Simulation summary

PBE+D3(BJ) predicts that substitutional bromine on the selenium site in HfSe2 in P-3m1 (under -0.5% of biaxial strain in the (0001) plane, 1 in 18) has a unit cell dimension a of 3.697 Å, a c-axis lattice parameter of 6.122 Å, an average bond length at the dopant site (3 nearest neighbors) of 2.798 Å and a relative change in mean atomic volume of 0.533 %. PBEsol gives Nb2Al in P63/mmc a unit cell dimension a of 4.633 Å and a c-axis lattice parameter of 5.421 Å. r²SCAN predicts that substitutional copper on the zinc site in ZnMg2O3 in P-6m2 (1 in 6) has a unit cell dimension a of 3.484 Å, a c-axis lattice parameter of 12.63 Å, an average bond length at the dopant site (5 nearest neighbors) of 2.045 Å and a relative change in mean atomic volume of -0.205 %. PBE gives MgZnSe2 in P3m1 a unit cell dimension a of 4.146 Å, a c-axis lattice parameter of 6.789 Å, a D_calc of 4.069 g/cc, a mean nearest-neighbour distance of 2.511 Å and a minimum atomic pair distance r_min of 2.483 Å. PBEsol predicts that In3AsSb2 in P3m1 has a unit cell dimension a of 4.497 Å and a c-axis lattice parameter of 11.02 Å. PBE gives Ti6GaBSb in P-6 a unit cell dimension a of 7.003 Å and a c-axis lattice parameter of 3.412 Å. PBEsol predicts that GeSi5 in Imm2 has a unit cell dimension a of 3.876 Å, a cell parameter along the b axis of 11.62 Å, a c-axis lattice parameter of 5.475 Å, a D_calc of 2.870 g/cc, a mean nearest-neighbour distance of 2.361 Å and a minimum pair distance r_min (H atoms omitted) of 2.353 Å. PBEsol predicts that ZrSiS in Cmme (under +1.6% of biaxial strain in the (110) plane) has a unit cell dimension a of 4.942 Å, a cell parameter along the b axis of 5.050 Å and a c-axis lattice parameter of 8.170 Å.